Computed values

compound; space group; case; experimental value; functional; remark; surface formation energy [J/m^2]
CsBSe3; No. 14; (001) face, 12.2 Å thick film; -; PBE; -; 0.23
B20 RuGe; No. 198; (001) face, 4.8 Å thick film; -; PBE; doubtful: it includes the strain energy of another functional's geometry; 1.19
ordered PdTe0.5Se1.5; No. 4; (100) face, 18.2 Å thick film; -; PBE; -; 0.36
Pd; -; (111) face, 13.4 Å thick film; Pd (fcc, Fm-3m): mean surface energy = 2.1 J/m²; revPBE; doubtful: it includes the strain energy of another functional's geometry; 1.26
wurtzite CdS; -; (11-20) face, 10.3 Å thick film; -; PBEsol; -; 0.39
Nb3Te4; No. 176; (0001) face, 3.6 Å thick film; -; PET-OMAD-S (machine-learned potential); -; 0.63
Sr2ZrTiO6; I4/m; (100) surface, 5.6 Å film; -; LDA; -; 1.19
delafossite PdCoO2; No. 166; (11-20) face, 4.3 Å thick film; -; PBEsol; doubtful: it includes the strain energy of another functional's geometry; 1.81
CsTaTe3; P63/mmc; (10-10) surface, 20.7 Å film; -; WC; doubtful: it includes the strain energy of another functional's geometry; 0.15
rock-salt HfN; Fm-3m; (001) surface, 6.7 Å film; -; WC; doubtful: it includes the strain energy of another functional's geometry; 1.63
Cd2MgS3; No. 156; (11-20) face, 6.1 Å thick film; -; PBEsol; -; 0.52
ordered Ta0.5Nb0.5Ga3; No. 12; (010) face, 9.6 Å thick film; -; PET-MAD-S 1.6 (machine-learned potential); -; 1.62
ordered Hf0.5Ti0.5N; No. 164; (10-10) face, 8.0 Å thick film; -; PBE; -; 1.63
Hf2CN; R-3m; (10-10) surface, 5.5 Å film; -; PET-OMAD-S (machine-learned potential); -; 3.51
ZrTa2C3; No. 11; (100) face, 11.1 Å thick film; -; PBEsol; -; 3.47
ZnSiP2; No. 160; (11-20) face, 5.7 Å thick film; -; PBEsol; -; 0.78
B4N3P; No. 156; (11-20) face, 4.0 Å thick film; -; PET-MAD-S 1.6 (machine-learned potential); -; 1.02
S; No. 221; (11-20) face, 16.0 Å thick film; -; PBEsol; -; 0.37
BSbO4; No. 82; (100) face, 12.0 Å thick film; -; LDA; doubtful: it includes the strain energy of another functional's geometry; 1.34
TiVSi4; Amm2; (010) surface, 7.0 Å film; -; PBE; -; 1.76
GaP; -; (110) face, 13.6 Å thick film; surface energy = 1.9 J/m² (zinc-blende, (110) face); revPBE; -; 0.65
Cd2AsBr; P3m1; (11-20) surface, 6.2 Å film; -; PBE; doubtful: it includes the strain energy of another functional's geometry; 0.32
ScInAlN3; P3m1; (11-20) surface, 7.8 Å film; -; PET-MAD-S 1.6 (machine-learned potential); -; 2.41
Ga2S3; No. 167; (11-20) face, 9.3 Å thick film; -; PW91; doubtful: it includes the strain energy of another functional's geometry; 0.36
alpha-Zr; -; (11-20) face, 9.7 Å thick film; Zr (α (hcp), P63/mmc): mean surface energy = 1.9 J/m²; PET-OMAD-S (machine-learned potential); -; 1.78
Al3PAs2; No. 9; (010) face, 11.9 Å thick film; -; PET-MAD-S 1.6 (machine-learned potential); -; 0.91
ZnAl3C3; No. 160; (11-20) face, 5.1 Å thick film; -; PBEsol; -; 1.84
AlSb; F-43m; (110) surface, 13.1 Å film; -; RPBE+D3; doubtful: it includes the strain energy of another functional's geometry; 0.72
t-HfO2; -; (100) face, 7.2 Å thick film; -; PW91; doubtful: it includes the strain energy of another functional's geometry; 1.11
Mo2N; No. 166; (10-11) face, 4.9 Å thick film; -; WC; doubtful: it includes the strain energy of another functional's geometry; 2.54
NbSiAs; P4/nmm; (100) surface, 5.3 Å film; -; r2SCAN; doubtful: it includes the strain energy of another functional's geometry; 2.06
PdNiSi; P-62m; (10-10) surface, 21.1 Å film; -; MACE-MPA-0 (machine-learned potential); -; 1.66